Computed values

compound	system	method	remark	result
Si(100)-(2×1), with one NH2 and one H on each dimer, and every NH2 on the same side of the row	etch step (*Si)2(*SiH)Si(NH2) + HF(g) → (*Si)2(*SiH)SiF + NH3(g) (HF replacing NH2), 1.18 nm² cell	transition-state theory on rev-vdW-DF2//r2SCAN+rVV10	r2SCAN+rVV10 missed its lab check on barriers	log10 of the rate of crossing the barrier in s⁻¹ (from the gas at 1 Torr, per free site, 600 °C) 4.1; log10 of the rate constant of crossing the barrier in s⁻¹ (from the adsorbed state, 25 °C) 6.1; log10 of the rate constant of crossing the barrier in s⁻¹ (from the adsorbed state, 250 °C) 8.8; log10 of the rate constant of crossing the barrier in s⁻¹ (from the adsorbed state, 600 °C) 10.3
a-SiO2 surface with OH coverage of 4.1 nm⁻²	etch step (*O)3SiF + H2S(g) → (*O)2SiF(SH) + *OH (H2S breaking the Si-O back bond), Si site with initial bond lengths Si-F 1.58 Å and Si-O 1.60, 1.61, 1.63 Å, breaking the 1.63 Å bond, 1.45 nm² cell	transition-state theory on HSE06-D3(BJ)//r2SCAN+rVV10	r2SCAN+rVV10 missed its lab check on barriers; one patch of a glass that a learned potential made; one site of one small amorphous model; the reference surface relaxed to a lower form; the surface is metastable, as it has a lower form	log10 of the rate of crossing the barrier in s⁻¹ (from the gas at 1 Torr, per free site, 25 °C) -23.6; log10 of the rate of crossing the barrier in s⁻¹ (from the gas at 1 Torr, per free site, 250 °C) -12.7; log10 of the rate of crossing the barrier in s⁻¹ (from the gas at 1 Torr, per free site, 600 °C) -6.7; log10 of the rate constant of crossing the barrier in s⁻¹ (from the adsorbed state, 25 °C) -20.6; log10 of the rate constant of crossing the barrier in s⁻¹ (from the adsorbed state, 250 °C) -6.8; log10 of the rate constant of crossing the barrier in s⁻¹ (from the adsorbed state, 600 °C) 0.6